Calculations on a dangling orbital on arsenic back-bonded to one In and two Ga atoms close to where Al$_{2}$O$_{3}$ meets the In$_{0.5}$Ga$_{0.5}$As(110) surface (1.1 Å into the In0.5Ga0.5As from interface 2, the lower (110) face of In0.5Ga0.5As against Al2O3, total charge 0, reaction: As-H + H2O → As-OH + H2) with HISS (remark: one path at one site in one model; an end point may not be fully relaxed; the path dips below its start; not checked against measurements) yield an energy of the initial state relative to the neutral passivated site alone and H2O in the gas of -0.20 eV.
With harmonic transition-state theory on rev-vdW-DF2, we obtain for the reaction SiCl2I* → SiClI* + Cl* on Si-terminated C49-TiSi2(021) (axes a < c < b) (remark: this method missed its lab check on barriers; the surface itself rearranges; further bonds break past the saddle) a log10 of the backward rate constant in s⁻¹ (300 °C, per site at unit coverages) of 7.1.
With r2SCAN+rVV10, we obtain for the reaction O(g) → O(surface) on clean Ir(111) surface after uptake of 15.7 O atoms/nm² (0.76 nm² supercell) (remark: this method missed its lab check; a rebuilt layer, which a real surface needn't reach) a mean reaction energy (from zero up to this coverage) of -4.11 eV.
Calculations on the complex formed by zirconium substituting for yttrium and an oxygen monovacancy in bixbyite Y$_{2}$O$_{3}$ (charge 0, spin 1/2, on the Y site with 6 O at a mean 2.28 Å, about C1 symmetry, nucleus: Y with 5 O at 2.23 to 2.32 Å, 4.3 Å from the atom with the most spin) with PBEsol on HSE06 geometries (remark: the isotropic part lacks core polarization) yield an isotropic ⁸⁹Y hyperfine coupling a of -36.2 MHz and an axial ⁸⁹Y hyperfine coupling b (A∥ = a + 2b) of -3.41 MHz.
With r2SCAN, we obtain for cubic BN (F-43m) with C on 3.12% of the B sites (2.7×10²¹ cm⁻³) (periodic array of neutral dopants, at the undoped r2SCAN lattice, site symmetry 3m) (remark: not checked against measurements) a mean linear lattice strain if the cell were freed of 0.110 %, a linear lattice strain per dopant density of 0.42 Å³ and a computed change in the band gap from the dopants' lattice strain alone of -0.004 eV.
Calculations on the etch step (*Ge)(*Si)(*SiH)Ge(OH) + H2O(g) + H2O(g) → (*Si)(*SiH)Ge(OH)2 + *GeH + H2O(g) (H2O breaking the Ge-Ge back bond, with a second H2O as the proton's relay) on H/Si$_{0.5}$Ge$_{0.5}$(100)-(2×1) at a coverage of one H on each dimer atom (reacting Ge with initial Ge–O 1.81 Å, Ge–Si 2.40 and 2.47 Å and Ge–Ge 2.45 Å, 2.45 Å bond cleaved, 1.22 nm² supercell) with r2SCAN+rVV10 (remark: one random arrangement of the alloy) yield a Ge-O distance at the transition state (a bond that the reaction forms) of 1.85 Å, a O-H distance at the transition state (a bond that the reaction forms) of 1.03 Å, a Ge-H distance at the transition state (a bond that the reaction forms) of 1.77 Å, a O-H distance at the transition state (a bond that the reaction breaks, shorter of two) of 1.28 Å, a O-H distance at the transition state (a bond that the reaction breaks, longer of two) of 1.46 Å and a Ge-Ge distance at the transition state (a bond that the reaction breaks) of 3.33 Å.
With r2SCAN with semicore states, we obtain for a Ga atom (bonded to 4 O at 1.81 to 1.85 Å) in amorphous In-Ga-Zn-O (In:Ga:Zn = 1:2:1) (sample 7, generated by quenching, no defect introduced) (remark: such values missed their lab check; a learned potential made the glass) a quadrupole coupling C_Q of ⁷¹Ga of -20.2 MHz.
With PBE0-D3(BJ) on r2SCAN+rVV10 geometries, we obtain for the reaction Ge-Se + H2O → Ge-OH + H-Se of one molecule with one Ge-Se bond in GeSe$_{2}$ in the amorphous state (single 2.34 Å bond picked for low TS energy, attacked Ge 4-fold coordinated by Se, leaving Se 2-fold coordinated by Ge, bond angle at that Se 103°) (remark: not checked against measurements; a learned potential made the glass) an energy of the molecule beside the bond before it reacts (relative to the free gas and the empty glass) of 0.10 eV.
Calculations on H loss from adsorbed N$_{2}$H$_{4}$ to give NH$_{2}$NH* and H* on Ru(10-15) after preadsorption of 1.8 C5H5 per nm² (supercell area of 1.69 nm²) with RPBE//rev-vdW-DF2 (remark: the clean surface's cell may differ in width) yield an energy of the transition state less that on the clean surface, both relative to the gas of 0.41 eV.
With PBEsol, we obtain for the band of the antisymmetric Si-C stretch of CH3 bonded to Si (mixed with the rock of CH3 bonded to Si; one mode per cell) at the reacting site after the step O-H* + SiMe3(NMe2) → O-SiMe3* + HNMe2 on α-quartz SiO$_{2}$(10-10) surface with 7.6 vicinal silanols/nm² (1.3 nm² surface cell) (remark: not checked against measurements; the product may have lower forms; less sure, as it couples to atoms that were held; rough, from few k-points) an infrared intensity (per cell, summed over both in-plane directions) of 210 km/mol.
With optB88-vdW//rev-vdW-DF2, we obtain for the step 1,3-cyclohexadiene* → cyclo[CH$_{2}$CHCHCHCHCH]* + H* on Rh(111) bearing a precoverage of 3.0 CH$_{2}$CHCH$_{2}$ per nm² (1.01 nm² cell, chd: 1,3-cyclohexadiene) (remark: the same calculation in rev-vdW-DF2 missed its lab check on clean surfaces' barriers; the barrier may be too high, as the path starts above the reactants' lowest state; the layer rearranges into a higher form than its reference, and a lower one may exist; any barrier to entering the layer is left out) an energy of the transition state relative to the gas-phase reactant of -0.69 eV.
With HSE06 on r2SCAN geometries, we obtain for β-Ga2O3 (C2/m) with V on 4.17% of the Ga sites (1.6×10²¹ cm⁻³) (periodic array of neutral dopants, site beside 6 O, at the undoped r2SCAN lattice, site symmetry m, no spin-orbit coupling) (remark: not checked against measurements) a computed band gap of the undoped host of 4.149 eV.
With PBE0-D3(BJ)/SMD//B3LYP-D4, we obtain for the aqueous cleavage of the Si-O bond of Si(OH)2F-OSi(OH)3 (a cluster model of SiO2) by HF (6 further explicit waters, etchant at 1 mol/L, associative path) (remark: this method missed its lab check) a Gibbs energy of the product complex relative to the separated reactants (25 °C) of 7.0 kJ/mol.
Calculations on the complex formed by fluorine substituting for nitrogen and iron substituting for gallium in wurtzite GaN (q = +2, S = 5/2, approximate Cs symmetry) with DD-PBE0 on HSE06 geometries yield a net spin on all the F atoms of 0.07 electrons, a net spin on all the Fe atoms of 4.07 electrons, a net spin on all the Ga atoms of 0.11 electrons and a net spin on all the N atoms of 0.75 electrons.
With LAK on r2SCAN geometries, we obtain for a Ga atom (bonded to 5 O; 2.53 Å from the defect) at an O vacancy (charge 0; the missing O was bonded to 1 In and 2 Ga; nearest metals In at 1.4 Å, Ga at 1.5 Å, Ga at 2.5 Å, In at 3.4 Å and Ga at 3.6 Å) in amorphous indium gallium oxide with an atomic In:Ga ratio of 1:5 (remark: such values missed their lab check; a learned potential made the glass) a quadrupole coupling C_Q of ⁷¹Ga of -24.4 MHz.
With HSE06, we obtain for interstitial hydrogen near the interface between amorphous La$_{2}$O$_{3}$ and the underlying amorphous SiO$_{2}$ (layer: amorphous La$_{2}$O$_{3}$, distance from interface 1: 1.6 Å, bonded atoms: 1 La + 1 O (charge +1), 3 La (charge -1)) (remark: one site in one model; shallow levels aren't counted; its depth differs with its charge) a stable charge with the Fermi level at the VBM of amorphous La2O3 of 1 e and a stable charge with the Fermi level at the CBM of amorphous La2O3 of -1 e.